First-principles data

- monoclinic Ga₂AlAs₂Sb (#6), neutral Al vacancy defect (next to 3 As and 1 Sb), relative to the pure elements, supercell of 24 atoms: DFT-PBEsol (remark: doubtful) formation energy E_f 2.72 eV